Computed values

Si(100)-(2×1), with one NH2 and one H on each dimer, and every NH2 on the same side of the row, recoil ejection of SiH from the surface, single 9.659 eV recoil event, entire SiH fragment knocked perpendicularly away from the surface, initially held by 3 Si–Si bonds with its Si atom 2.28 Å lower than the highest atom, lateral cell area 1.18 nm², 0 K by r2SCAN molecular dynamics -> largest displacement in the slab (as the SiH comes clear) 2.24 Å